Task: estimate the r2SCAN with HSE06 band edges result for a vacancy on the Mo sublattice (VMo) in monoclinic double perovskite Sr$_{2}$CaMoO$_{6}$.
Answer: unpaired-spin count for q = +4 0.00, unpaired-spin count for q = +3 1, unpaired-spin count for q = +2 2, unpaired-spin count for q = 0 0.00, unpaired-spin count for q = -1 1 and unpaired-spin count for q = -2 0.00

Task: estimate the r2SCAN with HSE06 band edges result for a Rb-on-Y antisite defect (RbY) in RbYO$_{2}$ (R$\bar{3}$m, no. 166) (remark: further charges may be stable).
Answer: unpaired-spin count for q = -1 1 and unpaired-spin count for q = -2 0.00

Q: What does r2SCAN+rVV10 with HSE06 band edges give for S on N's site in C6H5Cu2N5 (P21/c) (site 4e at 0.29 0.06 0.78) (remark: further charges may be stable)?
A: The unpaired-spin count for q = +1 is 0.00 and the unpaired-spin count for q = 0 is 1.

Task: estimate the r2SCAN with HSE06 band edges result for a vacancy on the O sublattice (VO) in Sc$_{2}$TeO$_{6}$ (scandium tellurate) (P4$_{2}$/mnm, no. 136) (Wyckoff 4f, x = 0.29, y = 0.29, z = 0) (remark: further charges may be stable).
Answer: unpaired-spin count for q = +2 0.00, unpaired-spin count for q = +1 1 and unpaired-spin count for q = 0 0.00

Q: What does r2SCAN with HSE06 band edges give for a substitutional O impurity at the Bi site (OBi) in Hf$_{3}$Ni$_{4}$Bi$_{4}$ (I$\bar{4}$2m, no. 121) (4c (0, 0.5, 0)) (remark: further charges may be stable)?
A: The unpaired-spin count for q = 0 is 1 and the unpaired-spin count for q = -1 is 0.00.

Q: What does r2SCAN with HSE06 band edges give for a substitutional O impurity at the N site (ON) in wurtzite-derived magnesium germanium nitride (Wyckoff site 4a, x = 0.06, y = 0.61, z = 0.37)?
A: The unpaired-spin count for q = +1 is 0.00, the unpaired-spin count for q = 0 is 1 and the unpaired-spin count for q = -1 is 0.00.

Task: estimate the r2SCAN with HSE06 band edges result for Cu on Hg's site in Cu2HgSiSe4 (Pmn21) (remark: further charges may be stable).
Answer: unpaired-spin count for q = 0 1 and unpaired-spin count for q = -1 0.00

Q: What does r2SCAN+rVV10 with HSE06 band edges give for a substitutional W impurity at the vanadium site (W$_\text{V}$) in AgVO$_{3}$·H$_{2}$O (Pnma, no. 62) (remark: further charges may be stable)?
A: The unpaired-spin count for q = +1 is 0.00 and the unpaired-spin count for q = 0 is 1.